With PBEsol ΔSCF on r2SCAN+rVV10 geometries, we obtain for a surface Co atom (bonded to 7 Si, and to Si of the adsorbate; 0.5 Å below the adsorbate-free surface's top heavy atom; one of 2 alike) beside reacted trisilylamine (split into H7NSi3 (on Co and Si), H (on Co) and H (on Co and Si)) on Si-terminated bare CoSi₂(111) surface (outermost trilayer Si-Co-Si) (coverage 0.91 per nm²) (remark: its lab check passed, but had no case like this; other products may be lower) a ΔBE(Co 2p3/2) vs. the substrate peak of 0.29 eV.